Computed values

r2SCAN meta-GGA run on PdV₂Ta₆ (Immm, No. 71), under uniaxial strain of +1% in the [010] direction finished: d_max from Ta to its first coordination shell = 3.284 Å, average transverse strain = -0.323 %
r2SCAN meta-GGA run on CuRu₄Ta₃ (Pmmm, No. 47), under uniaxial strain of +1% in the [001] direction finished: d_max from Ta to its first coordination shell = 3.216 Å, average transverse strain = -0.304 %
HSE06 hybrid DFT run on SnTa₂O₆ (C2/c, No. 15), at 5 GPa finished: d_max from Ta to its first coordination shell = 2.123 Å, volumetric strain = -3.861 %